{"compound": "GeSeS", "space_group": "I4̄2d, no. 122", "method": "GGA-PBEsol", "volume [Å3/atom]": 50.2}
{"compound": "ScNb₁₃N", "space_group": "P4/mmm, no. 123", "method": "r²SCAN", "mass density [g/cm³]": 8.08, "formation energy ΔE_cp relative to the most competing phases [meV per atom]": 58, "E_coh per atom [eV atom⁻¹]": 6.39, "N(E_F) [per eV per atom]": 1.28}
{"compound": "InBi₉Sb₂", "space_group": "P3̄m1, no. 164", "method": "r2SCAN+rVV10", "bulk modulus K [GPa]": 52}
{"compound": "AgCuIn₂S₄", "space_group": "I4̄, no. 82", "method": "r2SCANh", "enthalpy of formation [eV atom⁻¹]": -0.64}
{"compound": "stannite Cu2HgSiTe4", "space_group": "I-42m", "system": "temperature: 300", "method": "Boltzmann equation in PET-MAD, on a structure that the potential relaxed and DFT didn't", "off-diagonal fraction κ_OD/κ_L at 300 K (phonon Boltzmann transport, MLFF) [%]": 2.36, "4-phonon scattering normalised by total scattering for heat-transporting modes at 300 K (phonon Boltzmann equation, MLFF) [%]": 18.4, "Λ at κ_cum/κ_L = 0.5 (MLP-based phonon BTE, 300 K) [nm]": 122.8, "lattice contribution to the a-axis thermal conductivity at 300 K (MLFF + BTE) [W m-1 K-1]": 3.06, "κ_L along b at 300 K (BTE, MLIP) [W m-1 K-1]": 3.06, "phonon thermal conductivity along the c axis at 300 K from the BTE with an ML potential [W m-1 K-1]": 2.77}
{"compound": "tin ditelluride(011̄3) surface", "space_group": "P3̄m1, no. 164", "method": "r2SCAN+rVV10", "surface energy [J/m^2]": 0.25}
{"compound": "ZnTi₂MoO₈", "space_group": "P2/c, no. 13", "method": "r2SCANh", "magnetic moment per atom [μB/atom]": 0.00}
{"compound": "HfVO3", "space_group": "R3c", "method": "HSE06", "volume [Å3/atom]": 11.7}